{"formula": "monoclinic ZrO2", "sg": "P21/c", "case": "Al on Zr's site next to interstitial H, charge -1, spin 1/2, about C1 symmetry, nucleus: Zr with 7 O at 2.03 to 2.31 Å, 3.92 Å from the atom with the most spin", "xc": "r²SCAN on HSE06 geometries", "remark": "not checked against measurements; this charge is never the stable one", "quadrupole interaction constant eQV_zz/h for zirconium-91 [MHz]": -31.5}